{"compound": "gas-phase dissociative electron attachment e⁻ + InMe2(CH2SiMe3) → InMe(CH2SiMe3) + CH3⁻", "method": "PBE0-D3(BJ)//ωB97X-D3(BJ)", "remark": "not checked against measurements", "thermochemical threshold Eth(0 K) [eV]": 2.66}